Calculated properties

Formula & Space group & Functional & E$_{form}$ [eV/atom] & experimental value \\
\hline
alpha-SnS & Pnma & optB86b-vdW & -0.54 & formation enthalpy = -100 kJ/mol, or -0.518 eV/atom (298 K) \\